Calculated properties

compound	symmetry	system	theory	average distance between the defect N atom and 3 neighboring In atoms [Å]
bixbyite In2O3	Ia-3	N on O's site next to a vacancy of O, charge +1, C1 symmetry	RPBE at r²SCAN's lattice	2.122